Calculated properties

| compound | symmetry | case | theory | remark | substitution energy [eV] |
|---|---|---|---|---|---|
| chalcopyrite zinc germanium diarsenide | I-42d, tetragonal | selenium on the zinc site, 1 out of 16 | MS0 | doubtful: it includes the strain energy of another functional's geometry | 2.54 |
| Al3 In2 P5 | I-4m2, tetragonal | sulfur on the phosphorus site (next to 4 In), 1 out of 25 | HSE06 hybrid DFT | doubtful: it includes the strain energy of another functional's geometry | 0.57 |
| Ag1 Ir3 La2 Sb4 | C222, orthorhombic | arsenic on the antimony site (site 3 of 3), 1 out of 12 | PET-MAD-S 1.6 (machine-learned potential) | - | -0.19 |
| Hf1 N4 Nb1 Ti2 | Cmmm, orthorhombic | boron on the nitrogen site (next to 2 Hf, 2 Nb and 2 Ti), 1 out of 16 | PET-OMAD-S (machine-learned potential) | - | 2.16 |
| Ba2 Cu3 Mg1 Sb4 | C222, orthorhombic | platinum on the copper site (4-fold site), 1 out of 9 | r2SCAN meta-GGA | - | -0.56 |
| Sr2SnO4 | P42/ncm | Ta substituting for Sn, 1 in 4 | HSE06 hybrid DFT | - | -2.48 |
| YCoF5 | C2/c | S substituting for F (2-fold site), 1 in 20 | r2SCAN+rVV10 | doubtful: it includes the strain energy of another functional's geometry | 4.73 |
| Au7Ag5 | C2/m | Zn substituting for Ag (next to 5 Ag and 7 Au), 1 in 15 | r2SCAN meta-GGA | - | -0.21 |